monoclinic Y2Co2CSn2 (space group No. 12) by PET-OMat-S (machine-learned potential) -> B0 90 GPa
cubic Ag2Pd6B (space group No. 225) by PBEsol -> B0 176 GPa
orthorhombic InScY2N4 (space group No. 25) by PET-OMat-S (machine-learned potential) -> B0 163 GPa
tetragonal AgPt5Si (space group No. 123) by PBEsol -> B0 231 GPa